Calculated properties

| Formula | Case | Theory | Remark | ΔV at s = 0.27 Å (vacuum above minus vacuum below) [V] | ΔV at s = 0.54 Å (vacuum above minus vacuum below) [V] | ΔV at s = 0.82 Å (vacuum above minus vacuum below) [V] | ΔV at s = 1.11 Å (vacuum above minus vacuum below) [V] | ΔV at s = 1.4 Å (vacuum above minus vacuum below) [V] | ΔV at s = 1.71 Å (vacuum above minus vacuum below) [V] |
|---|---|---|---|---|---|---|---|---|---|
| an α-In2Se3-type monolayer of Ga2Se3 | at -4% biaxial strain, uniform polarization reversal at fixed lattice, starting with the fourfold metal below and sixfold above, s is the path length over all atoms | r2SCAN+rVV10 | not checked against measurements | -1.39 | -1.30 | -1.21 | -1.10 | -0.94 | -0.68 |